Computed values

| crystal | space group | case | method | calculated band gap [eV] |
|---|---|---|---|---|
| SrCaSn2O6 | P4/mmm | - | PBE0@PBE | 4.12 |
| Sc4InN5 | Immm | uniaxial strain ∥ [001]: +1.2% | PBE0 | 2.31 |